Simulation summary

We ran transition-state theory on optB88-vdW//r²SCAN+rVV10 (no better than guessing on published processes) on the initial uptake of PCl3 with no inhibitor on H-terminated Si(100)-(2×1) (one H per dimer atom) vs. a-SiO2 (4.1 OH/nm²) (precursor supplied at 10 Pa) (remark: r2SCAN+rVV10 missed its lab check on sticking probabilities; first steps on ideal surfaces, not a film's selectivity; one patch of a glass that a learned potential made; the limits are for a further step that takes 1 s or no time; the slab has a lower form; this approach missed its lab check on selectivity) and found that its decadic logarithm of the rate of uptake on H-terminated Si normalised to that on SiO2 (lower bound, 400 °C) is -4.2, its decadic logarithm of the rate of uptake on H-terminated Si normalised to that on SiO2 (lower bound, 500 °C) is -3.8, its decadic logarithm of the rate of uptake on H-terminated Si normalised to that on SiO2 (lower bound, 600 °C) is -4.0, its upper bound on log10 of the ratio of the uptake rate on H-terminated Si to that on SiO2 at 400 °C is -0.1, its upper bound on log10 of the ratio of the uptake rate on H-terminated Si to that on SiO2 at 500 °C is 0.0 and its upper bound on log10 of the ratio of the uptake rate on H-terminated Si to that on SiO2 at 600 °C is 0.0.